{"formula": "Zr7Bi2", "sg": "P-62m, No. 189", "xc": "r2SCAN", "Zr 4d PDOS at E_F (states/eV/Zr atom)": 0.80, "Bi 6s PDOS at E_F (states/eV/Bi atom)": 0.006, "Bi 6p PDOS at E_F (states/eV/Bi atom)": 0.11}